DFT results

At the LDA level, orthorhombic PdCoAs in Pnma shows a formation energy of -0.39 eV/atom.
According to SevenNet-0 (machine-learned potential), cubic Ge₂TiSnO₆ in Fm-3m has a formation energy of -1.47 eV/atom.
At the LDA level, tetragonal NiPtCo₃Mn₅ in P4mm (remark: doubtful: it includes the strain energy of another functional's geometry) shows a formation energy of 0.12 eV/atom.
At the optB88-vdW level, orthorhombic NiCo₂SiO₄ in Fmm2 (remark: doubtful: it includes the strain energy of another functional's geometry) shows a formation energy of -1.37 eV/atom.
At the r²SCAN level, trigonal SnAl₂Co₂ in P-3m1 shows a formation energy of -0.20 eV/atom.
According to SCAN+rVV10, tetragonal BiFeO₄ in I4₁md (remark: doubtful: it includes the strain energy of another functional's geometry) has a formation energy of -1.19 eV/atom.
According to PBEsol, orthorhombic Pt₇Ge₄ in Imm2 has a formation energy of -0.29 eV/atom.
According to LDA, orthorhombic Bi₄Mg₄CaBa in Cmmm (remark: doubtful: it includes the strain energy of another functional's geometry) has a formation energy of -0.56 eV/atom.
At the PBEsol level, monoclinic Ni₃SbI₃ in Pm shows a formation energy of -0.11 eV/atom.
According to WC, hexagonal SnInNb₄C₂ in P-6m2 (remark: doubtful: it includes the strain energy of another functional's geometry) has a formation energy of -0.52 eV/atom.
At the PET-MAD-S 1.6 (machine-learned potential) level, tetragonal CdZnAg₂Pd₄ in P4/mmm shows a formation energy of -0.30 eV/atom.
According to BEEF-vdW, monoclinic Pd₄Fe₃ in C2/m has a formation energy of -0.05 eV/atom.
At the LAK level, hexagonal SnZr₂ in P6₃/mmc (remark: doubtful: it includes the strain energy of another functional's geometry) shows a formation energy of -0.42 eV/atom.
At the OFR2 level, tetragonal AgCu₂Au in P4/mmm shows a formation energy of 0.01 eV/atom.
At the PBEsol level, rhombohedral Ir₄Sb₄TeS₃ in R3 shows a formation energy of -0.47 eV/atom.
At the RPA@r²SCAN level, rhombohedral HfSeBr₂ in R3m shows a formation energy of -0.97 eV/atom.